Computed values

Within r2SCAN, Fe1 Ni2(001) [Cmcm, no. 63] (7.0 Å thick film) is found to have a total magnetic moment per atom of 1.49 μB per atom.
Within PBEsol, a thin (101)-oriented layer of Ca1 Co1 Sb2 (about 8 Å thick, orientation given in the ordered crystal's axes, with bismuth in place of the outermost antimony) is found to have a total magnetic moment per atom of 0.03 μB per atom.
Within r²SCAN+rVV10, the (100) surface of CuMnBiSe3 [P21/m] (15.1 Å film) (remark: not the ground state) is found to have a total magnetic moment per atom of 0.83 μB per atom.
Within HISS, the (001) surface of Fe3N2 [Pnma] (5.5 Å film) (remark: doubtful: the cells may be in different spin or electronic states, so their differences needn't come from the stated change) is found to have a total magnetic moment per atom of 2.00 μB per atom.